Calculated properties

Q: What does LDA give for Al_Zn (site 3 of 3) in Ca2Zn4Ga3Si (P-4m2) (1-in-12 replacement)?
A: The electronic density of states near the Fermi level (within about 0.4 eV) is 0.303 states/eV per atom.

Q: What does r2SCAN+SOC give for La3TiPd12 (P4/mmm)?
A: The electronic density of states near the Fermi level (within about 0.4 eV) is 0.272 states/eV per atom.

Task: estimate the HISS result for paramontroseite VO2 (Pnma).
Answer: electronic density of states near the Fermi level (within about 0.4 eV) 0.000 states/eV per atom and maximum site-projected spin moment 0.874 Bohr magnetons

Q: What does PBEsol give for HfCo4As2 (P42/mnm)?
A: The electronic density of states near the Fermi level (within about 0.4 eV) is 1.062 states/eV per atom, the spin polarization P close to the Fermi level is -18.42 % and the maximum site-projected spin moment is 0.594 Bohr magnetons.

Task: estimate the PBEsol result for B substituting for C (site 1 of 4) in Si8C7Ge (Amm2) (1 in 14).
Answer: electronic density of states near the Fermi level (within about 0.4 eV) 0.128 states/eV per atom

Q: What does TM give for V_Ti[0] (site 3 of 3) in Ti5Ta3C4 (R3m) (24-atom host supercell) (remark: doubtful: the average over energy may be far from the value at the Fermi level itself, and can even change the other way)?
A: The electronic density of states near the Fermi level (within about 0.4 eV) is 0.594 states/eV per atom.

Q: What does r2SCAN+rVV10 give for Au_Ni (5-fold site) in YNi3Si3 (I4/mmm) (1-in-12 replacement)?
A: The electronic density of states near the Fermi level (within about 0.4 eV) is 0.346 states/eV per atom.

Task: estimate the r2SCAN result for a neutral Mg vacancy (next to 12 Co and 4 Mg) in Mg3HfCo8 (P3m1) (36-atom cell).
Answer: electronic density of states near the Fermi level (within about 0.4 eV) 0.793 states/eV per atom, spin polarization P close to the Fermi level -54.81 % and maximum site-projected spin moment 1.881 Bohr magnetons

Task: estimate the PBEsol result for Ir_In in NaCl-type InP (dopant: Ir, 25%).
Answer: electronic density of states near the Fermi level (within about 0.4 eV) 0.436 states/eV per atom

Task: estimate the HSE06 result for an ultrathin sheet of UNI (remark: doubtful).
Answer: electronic density of states near the Fermi level (within about 0.4 eV) 0.050 states/eV per atom and spin polarization P close to the Fermi level 99.92 %

Q: What does PBEsol give for Au substituting for Pd (site 1 of 4) in Hf2Pd9Sn (P4/mmm) (1 in 18)?
A: The electronic density of states near the Fermi level (within about 0.4 eV) is 0.236 states/eV per atom.

Q: What does PBEsol give for V_La[0] (next to 1 As, 3 S and 2 Sn) in La4SnAsS2 (P2/m) (32-atom host supercell)?
A: The electronic density of states near the Fermi level (within about 0.4 eV) is 0.467 states/eV per atom.

Task: estimate the r2SCAN result for Si_Ge (site 2 of 3) in LaYRh2Ge4 (C2/m) (1-in-16 replacement).
Answer: electronic density of states near the Fermi level (within about 0.4 eV) 0.399 states/eV per atom

Task: estimate the PBEsol result for a neutral Mg vacancy (next to 1 Ga, 10 Mg and 1 Zn) in Mg14ZnGa (P-6m2) (48-atom cell) (remark: doubtful).
Answer: electronic density of states near the Fermi level (within about 0.4 eV) 0.364 states/eV per atom

Task: estimate the r2SCAN result for Y_Bi in α-Bi (1-in-32 replacement) (remark: doubtful).
Answer: electronic density of states near the Fermi level (within about 0.4 eV) 0.176 states/eV per atom

Q: What does r2SCAN give for RuCo5Ni4 (Pm)?
A: The electronic density of states near the Fermi level (within about 0.4 eV) is 0.742 states/eV per atom, the spin polarization P close to the Fermi level is -51.60 % and the maximum site-projected spin moment is 1.992 Bohr magnetons.

Task: estimate the WC result for B2 CoFe (Pm-3m).
Answer: electronic density of states near the Fermi level (within about 0.4 eV) 0.872 states/eV per atom, spin polarization P close to the Fermi level -64.07 % and maximum site-projected spin moment 2.799 Bohr magnetons
When it is measured, the ordered moment is 3 μB (B2, for Fe, ordered alloy, approximate value, polarised neutron diffraction).

Task: estimate the vdW-DF result for V_Bi[0] (site 2 of 2) in InBi4Se7 (P-3m1) (36-atom host supercell) (remark: doubtful: the average over energy may be far from the value at the Fermi level itself, and can even change the other way).
Answer: electronic density of states near the Fermi level (within about 0.4 eV) 0.430 states/eV per atom

Q: What does r2SCAN give for Cu_Si in Fe5Si3 (P63/mcm) (1-in-12 replacement)?
A: The electronic density of states near the Fermi level (within about 0.4 eV) is 0.595 states/eV per atom, the spin polarization P close to the Fermi level is -54.53 %, the total spin moment per cell is 40.8 Bohr magnetons and the maximum site-projected spin moment is 2.873 Bohr magnetons.

Task: estimate the PBEsol result for a neutral Ta vacancy in TaNbPd (P4/nmm) (24-atom cell).
Answer: electronic density of states near the Fermi level (within about 0.4 eV) 0.800 states/eV per atom

Task: estimate the PBEsol result for a neutral Si interstitial in Ge5Si4C (Cm) (30-atom cell).
Answer: electronic density of states near the Fermi level (within about 0.4 eV) 0.145 states/eV per atom

Q: What does PBEsol give for In_Zn (8-fold site) in Ca3Zn4 (C2/m) (1-in-20 replacement)?
A: The electronic density of states near the Fermi level (within about 0.4 eV) is 0.671 states/eV per atom.

Q: What does r2SCAN+SOC give for Te_Sr[0] (next to 2 Bi and 4 Te) in Sr4BiTe3 (Pm-3m) (32-atom host supercell)?
A: The electronic density of states near the Fermi level (within about 0.4 eV) is 0.345 states/eV per atom.

Q: What does BEEF-vdW give for a neutral O vacancy (site 1 of 2) in La2IrRhP2O2 (P-4m2) (32-atom cell)?
A: The electronic density of states near the Fermi level (within about 0.4 eV) is 0.535 states/eV per atom.

Task: estimate the PBEsol result for Ta2Nb3CN4 (P-6m2).
Answer: electronic density of states near the Fermi level (within about 0.4 eV) 0.314 states/eV per atom

Task: estimate the MVS result for an ultrathin sheet of TiF.
Answer: electronic density of states near the Fermi level (within about 0.4 eV) 0.408 states/eV per atom

Task: estimate the r2SCAN+rVV10 result for Ta_Pd in L12 PdCu3 (1-in-8 replacement).
Answer: electronic density of states near the Fermi level (within about 0.4 eV) 0.391 states/eV per atom

Task: estimate the MS0 result for MgScPt4Si2 (Amm2).
Answer: electronic density of states near the Fermi level (within about 0.4 eV) 0.286 states/eV per atom

Q: What does HSE06 give for Sb_Se (site 3 of 4) in HfZr2TaSe8 (P2/m) (1-in-16 replacement)?
A: The electronic density of states near the Fermi level (within about 0.4 eV) is 0.207 states/eV per atom.

Task: estimate the LDA result for Ga substituting for Si (site 2 of 2) in MoSi3C4 (Pmm2) (16.7% Ga).
Answer: electronic density of states near the Fermi level (within about 0.4 eV) 0.350 states/eV per atom

Task: estimate the PBEsol result for Si_Al (site 1 of 3) in GaAl3N2As2 (Pm) (1-in-12 replacement).
Answer: electronic density of states near the Fermi level (within about 0.4 eV) 0.093 states/eV per atom

Q: What does r2SCAN give for C_i[0] in Nb4AuZnC2 (P-6m2) (32-atom host supercell)?
A: The electronic density of states near the Fermi level (within about 0.4 eV) is 0.412 states/eV per atom.